Calculated properties

Compound & Case & Functional & Mean length of its Mo-Mo bonds to the surface before the kick [Å] & Bond length d_Mo–F to the substrate before the impulse [Å] & Bond length d_Mo–O to the substrate before the impulse [Å] & ⟨d(O-Mo)⟩ to the surface before the kick [Å] & pre-kick Mo-O bond length in the group [Å] & sum of Bader charges over the group's atoms prior to recoil [e] \\
\hline
Mo(110), with half a layer of O in threefold hollows (2×1), then modified (added F: 7.2 per nm²) & recoil ejection of MoO from the surface, kick along the outward normal to the group MoO as a whole with ligands that it shared with its neighbours, which has 10 Mo-Mo, 1 Mo-F, 1 Mo-O and 2 O-Mo bonds to the surface and whose Mo lies 1.42 Å below the highest atom, 1.12 nm² cell at 0 K & r²SCAN & 2.91 & 2.11 & 2.04 & 2.02 & 2.04 & -0.07 \\